SnGe$_3$C$_2$ [P3m1], -0.8% biaxial strain in the (0001) plane | DFT (PBEsol) | average DOS within approximately ±0.2 eV of the Fermi level 0.178 states/eV per atom | energy relative to the unstrained structure 1.468 meV/atom | half-trace of the in-plane stress tensor (compression negative) -1.667 GPa